| compound | system | method | remark | result |
|---|---|---|---|---|
| chlorinated m-HfO2(-111) with 2.3 terminal Cl and 6.9 bridging Cl per nm² | one impact of a neutral 15 eV Ar atom, θi = 0°, aim point 0.1 Å off the centre of the largest gap between the top atoms, impact parameters 0.14 Å to O (0.6 Å below the top) and 1.89 Å to Hf (0.1 Å below the top), T = 0 K, at the instant of maximum force on the projectile | r2SCAN molecular dynamics | the total energy wasn't well conserved; one trajectory, not a mean | projectile KE 2.46 eV |
| initially clean buckled-dimer Si(100)-p(2×2) with 8.5 F atoms added per nm² | one impact of a neutral 25 eV Ar atom, 0° incidence (along the normal), aimed 0.1 Å from the top Si atom, passing an F 1.4 Å above the top at 0.78 Å and an Si at the top at 0.10 Å, slab temperature 0 K, depths from the uppermost host atom, positive into the slab | r2SCAN molecular dynamics | one trajectory, not a mean | kinetic energy of the projectile at t = 1.2 fs 25.01 eV; kinetic energy of the projectile at t = 7.1 fs 24.86 eV; kinetic energy of the projectile at t = 13 fs 23.19 eV; kinetic energy of the projectile at t = 20.4 fs 13.63 eV; kinetic energy of the projectile at t = 30.6 fs 6.09 eV; kinetic energy of the projectile at t = 52.7 fs 0.46 eV |
| amorphous SiO2 with 4.1 Si-CH3 per nm² | one impact of a neutral 25 eV H atom, incident along the normal, on a line that passes 0.98 Å from H 1.2 Å above the top and 1.54 Å from H 1.4 Å above the top, slab at 0 K, depths below the host's highest atom, negative above it | r2SCAN molecular dynamics | one trajectory, not a mean; a learned potential made the glass | kinetic energy of the projectile at t = 24.1 fs 23.49 eV |
| Si0.5Ge0.5(100)-2×1 passivated with one chlorine atom per dimer atom | one impact of a neutral 5 eV H atom, normal incidence, impact parameter 0.53 Å to Cl (2.0 Å above the top) and 1.22 Å to Ge (at the top), slab at 0 K, depths below the host's highest atom, negative above it | r2SCAN molecular dynamics | one trajectory, not a mean | kinetic energy of the projectile at t = 11.4 fs 4.71 eV; kinetic energy of the projectile at t = 13.5 fs 4.77 eV; kinetic energy of the projectile at t = 17.7 fs 4.62 eV; kinetic energy of the projectile at t = 19.8 fs 4.67 eV; kinetic energy of the projectile at t = 21.9 fs 4.79 eV; kinetic energy of the projectile at t = 26.1 fs 4.88 eV |
| bare (0001) surface of β-Si3N4 in a reconstructed form | one impact of a neutral 25 eV H atom, θ = 0°, aim point 0.1 Å from the topmost Si, impact parameter 0.10 Å to an Si 0.6 Å below the top and 1.66 Å to an N at the top, T = 0 K, depth positive below the host's top atom, negative above | r2SCAN molecular dynamics | the pseudopotentials make the closest collision's repulsion too low; one trajectory, not a mean | kinetic energy of the projectile at t = 5.7 fs 21.94 eV; kinetic energy of the projectile at t = 6.6 fs 22.21 eV; kinetic energy of the projectile at t = 7.6 fs 22.22 eV; kinetic energy of the projectile at t = 8.6 fs 22.21 eV |
| free monolayer of h-BN | one impact of a neutral 5 eV H atom, incident along the normal, on a line that passes 0.71 Å from B at the top and 0.73 Å from N at the top, slab at 0 K, depths below the host's highest atom, negative above it | r2SCAN molecular dynamics | one trajectory, not a mean | kinetic energy of the projectile at t = 0.3 fs 5.04 eV; kinetic energy of the projectile at t = 2.3 fs 4.98 eV; kinetic energy of the projectile at t = 4.4 fs 4.53 eV; kinetic energy of the projectile at t = 6.7 fs 2.69 eV; kinetic energy of the projectile at t = 8.5 fs 0.11 eV; kinetic energy of the projectile at t = 11.5 fs 2.41 eV |